Si substituting for Ni at the Σ3 (112)[1-10] symmetric tilt grain boundary in CsCl-type NiAl, boundary loaded with 1.24 solute atoms per nm² | LAK + Landauer transport (remark: the same calculation in r2SCAN missed its lab check on pure metals' clean boundaries; may not be converged) | excess specific resistance relative to the clean boundary: 0.074 fΩ m² | ASR (area-specific resistance): 0.380 fΩ m² | electron reflection coefficient R (mean): 28.4 % | specific Landauer conductance (per unit area): 0.7482 ×10¹⁵ S/m²
isolated Br⁰–Xe⁰ atom pair, lowest-energy spin-unrestricted solution found | scalar-relativistic r2SCAN | ⟨S**2⟩ at r = 0.7 Å: 0.75 | ⟨S**2⟩ at r = 0.8 Å: 0.75 | ⟨S**2⟩ at r = 0.9 Å: 0.75 | ⟨S**2⟩ at r = 1 Å: 0.75 | ⟨S**2⟩ at r = 1.1 Å: 0.75 | ⟨S**2⟩ at r = 1.2 Å: 0.75